C4H16Cl6N2Pt (space group Immm) by r²SCANh → calculated energy band gap 3.4 eV
Sn3SeTe2 (space group Immm), constrained to the Ge3SeTe2 lattice by WC → calculated energy band gap 0.0 eV
Nb5Si3 (space group I4/mcm), external pressure of 8 GPa by HSE06 → calculated energy band gap 0.0 eV [expt.: Nb5Si3 (I4/mcm) at ambient pressure: band gap = 0 eV (metallic, no gap)]
HfOSe (space group P4/nmm), -0.75% biaxial strain parallel to (110) by DD-r²SCANH → calculated energy band gap 1.7 eV